Simulation summary

Compound	Case	Functional	Remark	Adsorbate binding energy (negative = attractive) [eV]
O<sub>3</sub> adsorbed on the (10-15) surface of Ru precovered with 1.2 chd per nm²	1.69 nm² cell, chd: 1,3-cyclohexadiene	optB88-vdW//rev-vdW-DF2	the same calculation in rev-vdW-DF2 missed its lab check on clean surfaces; includes a transfer of charge that depends on the cell, and is probably overstated; an adsorbed state may be short-lived; only a state on top of the layer, and a chemisorbed one may have been missed; it may split as it lands	-0.71